Crystal; Space group; System; Theory; Remark; Top optical phonon [cm⁻¹]
YInSe2; R3m; -; PET-OMAD-S (machine-learned potential); without LO-TO splitting; 198
HgAt2; P42/nmc; -; DFT-LDA; without LO-TO splitting; 123
TaCuCo4; F-43m; -; GGA-PBEsol; without LO-TO splitting; 432
InTi₂HfB; P4/mmm; -; BEEF-vdW; without LO-TO splitting; 660
AlCuNiTi; F4̄3m; under 8 GPa; r²SCAN; without LO-TO splitting; 341
GaInNa₂Te₄; I4̄; under 8 GPa; GGA-PBEsol; without LO-TO splitting; 253
B2 RuTi; Pm3̄m; +4.5% [001]/[110] shear strain; r²SCAN; without LO-TO splitting; 241
Cd5S4Te; R3m; -; DFT-LDA; without LO-TO splitting; 309
TiNb3C4; Pm-3m; -; SevenNet-0 (machine-learned potential); without LO-TO splitting; 497
CoSrO₆Br; P312; -0.5% strain applied along the [0001] axis; GGA-PBEsol; without LO-TO splitting; 696
CaF2-type platinum dialuminide; -; -; DFT-LDA; without LO-TO splitting; 303
Tl₄SbPBi₂; I4̄; using the In₄SbPBi₂ cell parameters; r²SCAN; without LO-TO splitting; 280
TaLaCa₂O₆; R3̄; -; GAM; without LO-TO splitting; 716
NiNb₃; Pm3̄n; -; r²SCAN; without LO-TO splitting; 291
NiPdGeSi; Pmn2₁; -; PET-OMat-S (machine-learned potential); without LO-TO splitting; 399
RbCsSb₂F₈; C2; -; GGA-PBEsol; without LO-TO splitting; 545
SnCoMn₂; F4̄3m; -1% biaxial strain parallel to (111); r²SCAN; without LO-TO splitting; 254
CdSbP; C2; +1% strain applied along the [100] axis; HSE; without LO-TO splitting; 436
η-Ti3N2; R-3m; at 20 GPa; r²SCAN; without LO-TO splitting; 620
silver indium disulfide (AgInS₂); P4̄m2; -; GGA-PBEsol; without LO-TO splitting; 289
AlSb₃S₂Se₄; Cm; -; r²SCAN; without LO-TO splitting; 465
CrV₄; R3̄m; -; MACE-MPA-0 (machine-learned potential); without LO-TO splitting; 293
Zr₂LaN₃; I4/mmm; -; MACE-MPA-0 (machine-learned potential); without LO-TO splitting; 478
Cd2HgZnSe3S; Pmm2; +2.4% biaxial strain in the (001) plane, other dimensions held; Stillinger-Weber (force field); without LO-TO splitting; 396
RuTi₅; Cmmm; +2% strain applied along the [100] axis; GGA-PBEsol; without LO-TO splitting; 257
SnHgLi₂SeTe₃; Cm; +1.6% strain applied along the [010] axis; r²SCAN; without LO-TO splitting; 348
AuRb₅I₄; I4/mmm; -; r2SCAN+D3(BJ); without LO-TO splitting; 96
AuRbCsF₆; Cm; (010) biaxial strain, ε∥ = +3%, ε⊥ = 0; PET-MAD-S 1.6 (machine-learned potential); without LO-TO splitting; 575
GaAl₂Sc₃N₆; P3m1; -; GGA-PBEsol; without LO-TO splitting; 768
Co₂LaMgP₂; P3̄m1; -; PET-OMat-S (machine-learned potential); without LO-TO splitting; 384
CoTa₄Si; I422; +1.6% strain along the [110] axis, no transverse cell relaxation; HSE; without LO-TO splitting; 429
Sn₄PtIr; P4/mmm; +0.8% biaxial strain parallel to (001); SG4; without LO-TO splitting; 193